Calculated properties

According to DFT (r2SCAN), a neutral V vacancy in Mg3VRh4 (space group P4/mmm) (32-atom cell) has an average outward displacement of the defect's nearest neighbors of -0.018 Å and a largest displacement magnitude among host-lattice atoms of 0.068 Å. According to r2SCAN+D3(BJ), a neutral Se-on-S antisite in TaPtSSe3 (space group P3m1) (24-atom cell) has an average outward displacement of the defect's nearest neighbors of 0.165 Å and a largest displacement magnitude among host-lattice atoms of 0.214 Å. According to DFT (r2SCAN), a neutral S vacancy (site 3 of 4) in Mg3Cd3S4Te2 (space group Cm) (36-atom cell) has an average outward displacement of the defect's nearest neighbors of -0.204 Å and a largest displacement magnitude among host-lattice atoms of 0.894 Å. According to DFT-PBEsol, the neutral point defect Cu(Pt) (site 1 of 4) in monoclinic Cu1 Pt8 Y3 (space group Cm) (36-atom cell) has an average outward displacement of the defect's nearest neighbors of -0.082 Å and a largest displacement magnitude among host-lattice atoms of 0.288 Å. At the DFT (r2SCAN) level, a neutral Ru-on-Hf antisite in HfRuRhIn (space group F-43m) (32-atom cell) shows an average outward displacement of the defect's nearest neighbors of -0.029 Å and a largest displacement magnitude among host-lattice atoms of 0.074 Å. According to DFT (r2SCAN), the neutral point defect Vac(Zn) in tetragonal Pd2 Y1 Zn4 (space group P4_2/mnm) (28-atom cell) has an average outward displacement of the defect's nearest neighbors of -0.067 Å and a largest displacement magnitude among host-lattice atoms of 0.357 Å. According to DFT (r2SCAN), a neutral V vacancy in Zr2Ti2VC5 (space group R-3m) (40-atom cell) has an average outward displacement of the defect's nearest neighbors of 0.076 Å and a largest displacement magnitude among host-lattice atoms of 0.091 Å. At the DFT (r2SCAN) level, the neutral point defect Co(Ir) (site 1 of 3) in orthorhombic Co3 Ir5 (space group Cmmm) (32-atom cell) shows an average outward displacement of the defect's nearest neighbors of -0.024 Å and a largest displacement magnitude among host-lattice atoms of 0.031 Å. At the DFT-PBEsol level, a neutral Fe vacancy in FeCoGa (space group I4mm) (27-atom cell) shows an average outward displacement of the defect's nearest neighbors of -0.020 Å and a largest displacement magnitude among host-lattice atoms of 0.249 Å. According to DFT (r2SCAN), the neutral point defect Vac(Si) (site 1 of 3) in trigonal C6 Nb2 Si3 W1 (space group P3m1) (48-atom cell) has an average outward displacement of the defect's nearest neighbors of 0.243 Å and a largest displacement magnitude among host-lattice atoms of 0.274 Å. At the DFT (r2SCAN) level, the neutral point defect Vac(Sc) (8-fold site) in orthorhombic Sc6 Si1 Zn5 (space group Cmmm) (36-atom cell) shows an average outward displacement of the defect's nearest neighbors of -0.230 Å and a largest displacement magnitude among host-lattice atoms of 0.384 Å. At the rVV10 level, the neutral point defect Vac(Ge) (site 1 of 7) in monoclinic ordered Sn0.125Ge0.875Se (space group Pm) (32-atom cell) (remark: doubtful: the cells may differ in a second way, such as a distortion that only some of them made, so their differences needn't come from the stated change) shows an average outward displacement of the defect's nearest neighbors of 0.552 Å and a largest displacement magnitude among host-lattice atoms of 1.228 Å. At the DFT (r2SCAN) level, the neutral point defect Vac(Ca) in tetragonal As4 Ca2 Ni3 Pd1 (space group P-4m2) (30-atom cell) shows an average outward displacement of the defect's nearest neighbors of -0.015 Å and a largest displacement magnitude among host-lattice atoms of 0.053 Å. According to DFT (r2SCAN), a neutral Ni-on-Zn antisite in Zr3Ir2NiZn2Ga (space group Cm) (27-atom cell) has an average outward displacement of the defect's nearest neighbors of 0.068 Å and a largest displacement magnitude among host-lattice atoms of 0.222 Å. According to DFT (r2SCAN), the neutral point defect Y(Te) in trigonal Rh1 Te2 Y6 (space group P31m) (27-atom cell) has an average outward displacement of the defect's nearest neighbors of 0.096 Å and a largest displacement magnitude among host-lattice atoms of 0.393 Å. According to DFT (r2SCAN), a neutral Sc vacancy (site 2 of 2) in YSc3Al2N6 (space group P2/m) (24-atom cell) has an average outward displacement of the defect's nearest neighbors of 0.195 Å and a largest displacement magnitude among host-lattice atoms of 0.226 Å. At the DFT (r2SCAN) level, the neutral point defect C(N) in tetragonal ordered Hf1.5Ti0.5CN (space group P4/mmm) (32-atom cell) shows an average outward displacement of the defect's nearest neighbors of -0.026 Å and a largest displacement magnitude among host-lattice atoms of 0.099 Å. According to DFT (r2SCAN), the neutral point defect Mo(Ta) (site 1 of 2) in tetragonal Al1 Mo1 N2 Ta2 (space group P4/nmm) (48-atom cell) has an average outward displacement of the defect's nearest neighbors of 0.005 Å and a largest displacement magnitude among host-lattice atoms of 0.058 Å. According to DFT (r2SCAN), the neutral point defect Sc(Sn) (site 2 of 2) in monoclinic Ag1 Sc1 Se4 Sn2 (space group P2/m) (32-atom cell) has an average outward displacement of the defect's nearest neighbors of -0.202 Å and a largest displacement magnitude among host-lattice atoms of 0.221 Å. At the r2SCAN+D3(BJ) level, the neutral point defect Vac(Sn) (site 1 of 2) in trigonal ordered SnW0.5Mo0.5S4 (space group P3m1) (36-atom cell) shows an average outward displacement of the defect's nearest neighbors of -0.145 Å and a largest displacement magnitude among host-lattice atoms of 0.163 Å. At the DFT (r2SCAN) level, the neutral point defect Vac(Te) (next to 3 Cd and 1 Mg) in monoclinic ordered Mg0.2Cd0.6Zn0.2Te (space group Cm) (30-atom cell) shows an average outward displacement of the defect's nearest neighbors of -0.289 Å and a largest displacement magnitude among host-lattice atoms of 0.856 Å. At the DFT (r2SCAN) level, the neutral point defect Vac(C) in orthorhombic C1 La1 Sc1 (space group Pmmn) (36-atom cell) shows an average outward displacement of the defect's nearest neighbors of 0.094 Å and a largest displacement magnitude among host-lattice atoms of 0.114 Å. At the DFT (r2SCAN) level, the neutral point defect Vac(P) (site 3 of 3) in monoclinic ordered Ta0.125Nb0.875As0.375P0.625 (space group C2) (32-atom cell) shows an average outward displacement of the defect's nearest neighbors of 0.035 Å and a largest displacement magnitude among host-lattice atoms of 0.064 Å. According to DFT (r2SCAN), the neutral point defect In(Sb) in rhombohedral ordered In0.75Ga0.25As0.75Sb0.25 (space group R3m) (32-atom cell) has an average outward displacement of the defect's nearest neighbors of 0.004 Å and a largest displacement magnitude among host-lattice atoms of 0.050 Å.